DFT results

Compound & Space group & Functional & Result \\
\hline
Ra2GdSbO6 & Fm-3m & r²SCAN & Vzz(Ra) 0.00 ×10²¹ V/m²; Vzz(Gd) 0.00 ×10²¹ V/m²; Vzz(Sb) 0.00 ×10²¹ V/m²; Vzz(O) 7.16 ×10²¹ V/m²; EFG asymmetry parameter η at the O site 0.00; O NQCC (absolute value) 4.43 MHz \\
MgNi3Ga2 & P63/mmc & r²SCAN & ρλ figure of merit along the worst transport axis 18.6 ×10⁻¹⁶ Ω m² \\
LiTi2O4 & C2/m & r²SCAN+U & bulk modulus B 151 GPa \\
Hg3As2Br2 & P-1 & r²SCAN+rVV10 & cell volume per atom 27.4 Å^3/atom \\
Pt3RhTe8 & C2/m & r²SCAN+rVV10 & real part of the dielectric function at 633 nm -0.17; imaginary part of the relative permittivity at 633 nm 28 \\
CaMg6NiO8 & P4/mmm & r²SCAN+U & conduction-band density-of-states effective mass 6.2 m₀; effective conduction band density of states (300 K) 3.9e+20 cm⁻³; CB1–CB2 separation within the CBM spin channel 0.49 eV; valence-band hole effective mass 5.4 m₀; valence-band density-of-states effective mass 9.1 m₀; effective density of states in the valence band at room temperature 6.9e+20 cm⁻³ \\
Gd3O4Cl & Cmcm & r²SCAN shifted to the HSE06 gap & photon energy at which the direct absorption coefficient reaches 1 μm⁻¹ 5.80 eV; theoretical E_onset − Eg 0.37 eV; photon energy at which the direct absorption coefficient reaches 10 μm⁻¹ 6.09 eV; α at 589 nm (direct transitions only) 0.00 per μm; ideal solar cell efficiency η (thickness L = 0.5 μm, direct absorption) 0.0 % \\
HfPt9In2 & P4/mmm & r²SCAN & Hf 5d partial density of states at the Fermi level per eV per Hf atom 0.16; Pt 5d partial density of states at the Fermi level per eV per Pt atom 0.68; In 5s partial density of states at the Fermi level per eV per In atom 0.056; In 5p partial density of states at the Fermi level per eV per In atom 0.056 \\
Zr5CoBi3 & P63/mcm & r²SCAN & Zr 4d partial density of states at the Fermi level per eV per Zr atom 0.80; Co 3d partial density of states at the Fermi level per eV per Co atom 0.78; Bi 6s partial density of states at the Fermi level per eV per Bi atom 0.016; Bi 6p partial density of states at the Fermi level per eV per Bi atom 0.15 \\
CuHgH2F6 & P21/c & HSE06 & theoretical band gap 4.18 eV \\
Ti2At3Cl3 & P-62m & HSE06 & max abs(m) in Ti atomic spheres 0.72 μ_B \\
CsBa2I5 & Immm & r²SCAN+rVV10 & Vzz(Cs) -2.88 ×10²¹ V/m²; EFG asymmetry parameter η at the Cs site 0.43; Cs NQCC (absolute value) 0.239 MHz; highest Cs NQR frequency 0.050 MHz; Vzz(Ba) -4.51 ×10²¹ V/m²; EFG asymmetry parameter η at the Ba site 0.74 \\